rev-vdW-DF2 run on the reaction NHNH* → 2 NH* on Rh(211) finished: N-N distance in the transition state (breaking bond) = 1.83 Å, magnitude of the transition state's imaginary frequency (rigid slab) = 529 cm-1, net Bader charge on the adsorbate in the transition state = -0.72 e, zero-point correction to the forward barrier = -0.11 eV